harmonic transition-state theory on rev-vdW-DF2 run on CH2C(O)CHCC(C)CC* + O* → CHC(O)CHCC(C)CC* + OH* on Ru(10-11) (remark: this method missed its lab check on barriers) finished: 200 °C forward rate constant per site at unit coverages, log10(k/s⁻¹) = 1.1, 300 °C forward rate constant per site at unit coverages, log10(k/s⁻¹) = 3.2, 400 °C forward rate constant per site at unit coverages, log10(k/s⁻¹) = 4.6, log10 of the backward rate constant in site⁻¹ s⁻¹ at 300 °C and unit coverages = 7.2
harmonic transition-state theory on RPBE//rev-vdW-DF2 run on the reaction Ir(CH3CH(CH2)CH3)(CO)3* + H* → Ir(CO)3* + CH3CH(CH3)CH3* on Al/Ir-terminated IrAl(110) finished: 200 °C forward rate constant per site at unit coverages, log10(k/s⁻¹) = 2.0, 300 °C forward rate constant per site at unit coverages, log10(k/s⁻¹) = 3.9, 400 °C forward rate constant per site at unit coverages, log10(k/s⁻¹) = 5.2, log10 of the backward rate constant in site⁻¹ s⁻¹ at 300 °C and unit coverages = -1.7
harmonic transition-state theory on rev-vdW-DF2 run on surface dissociation step CH3N(CH2)CHCHNCH3* + * → CH3N(CH)CHCHNCH3* + H* on Co/Si-terminated CoSi(100) (remark: this method missed its lab check on barriers) finished: 200 °C forward rate constant, log10(k/s⁻¹) = 8.6, 300 °C forward rate constant, log10(k/s⁻¹) = 9.5, 400 °C forward rate constant, log10(k/s⁻¹) = 10.2, log10 of the backward rate constant in site⁻¹ s⁻¹ at 300 °C and unit coverages = 9.5
harmonic transition-state theory on RPBE//rev-vdW-DF2 run on the reaction Mo(NH2)Cl5* → Mo(NH)Cl5* + H* on Mo/N-terminated β-Mo2N(001) finished: 200 °C forward rate constant, log10(k/s⁻¹) = -1.3, 300 °C forward rate constant, log10(k/s⁻¹) = 1.3, 400 °C forward rate constant, log10(k/s⁻¹) = 3.2, log10 of the backward rate constant in site⁻¹ s⁻¹ at 300 °C and unit coverages = 2.0
harmonic transition-state theory on r²SCAN+rVV10//rev-vdW-DF2 run on reaction Ni(iPr-dad)* → Ni* + iPr-dad* on Ni/Si-terminated NiSi(111), iPr-dad: 1,4-diisopropyl-1,4-diazabutadiene (remark: the same calculation in rev-vdW-DF2 missed its lab check on barriers; the barrier may be too low, as DFT didn't follow the whole path; the barrier may be far too high, as the path may not begin at the reactant's lowest pose) finished: 200 °C forward rate constant, log10(k/s⁻¹) = 1.2, 300 °C forward rate constant, log10(k/s⁻¹) = 3.3, 400 °C forward rate constant, log10(k/s⁻¹) = 4.7
harmonic transition-state theory on r²SCAN+rVV10//rev-vdW-DF2 run on CH3N(C)CHC(ads) → CH3NC(ads) + CHC(ads) on mixed-terminated (Al/Co) CoAl(110) (remark: the same calculation in rev-vdW-DF2 missed its lab check on barriers; the energy of spin polarization is rev-vdW-DF2's; the program warned about an electronic state; a much lower path may exist; the slab's lower magnetic state isn't used) finished: 200 °C forward rate constant, log10(k/s⁻¹) = -0.5, 300 °C forward rate constant, log10(k/s⁻¹) = 1.9, 400 °C forward rate constant, log10(k/s⁻¹) = 3.6
harmonic transition-state theory on rev-vdW-DF2 run on reaction Rh(cyclo[CH2CH2CHCHCH2CHCHCH])(EtCp)* → Rh(EtCp)* + cyclo[CH2CH2CHCHCH2CHCHCH]* on Rh(111) (remark: this method missed its lab check on barriers; DFT didn't follow the whole path) finished: 200 °C forward rate constant, log10(k/s⁻¹) = 2.0, 300 °C forward rate constant, log10(k/s⁻¹) = 3.9, 400 °C forward rate constant, log10(k/s⁻¹) = 5.2, log10 of the backward rate constant in site⁻¹ s⁻¹ at 300 °C and unit coverages = 1.3
harmonic transition-state theory on optB88-vdW//rev-vdW-DF2 run on the reaction cyclo[C(CHCH3)CHCHCHCHCH]* + O* → cyclo[C(CHCH2)CHCHCHCHCH]* + OH* on Mo(110) (remark: the same calculation in rev-vdW-DF2 missed its lab check on barriers) finished: 200 °C forward rate constant per site at unit coverages, log10(k/s⁻¹) = 1.5, 300 °C forward rate constant per site at unit coverages, log10(k/s⁻¹) = 3.5, 400 °C forward rate constant per site at unit coverages, log10(k/s⁻¹) = 5.0, log10 of the backward rate constant in site⁻¹ s⁻¹ at 300 °C and unit coverages = 7.7